crystal & space group & theory & result & experiment \\
\hline
AsI$_3$ & #148 & r2SCAN+rVV10 & density 5.01 g/cm³; energy above competing phases -77 meV/atom; cohesive energy 2.05 eV/atom & density 4.73 g/cm³ (hexagonal, 298 K), cohesive energy 1.76 eV per atom (heats of formation) \\
NaGd$_2$IrS$_2$ & #164 & r²SCAN & magnetic moment 0.00 μB/atom & - \\
VRuAs & #62 & GGA-PBE & largest atomic moment 1.30 μB; magnetisation 0.00 T; size of the spin polarisation at Fermi level 0.0 %; lead of parallel spins over the best other order -50 meV per magnetic atom & - \\
Al$_2$Se$_3$ & #33 & HSEsol & calculated band gap 3.24 eV & Al2Se3 (α): band gap 3.1 eV \\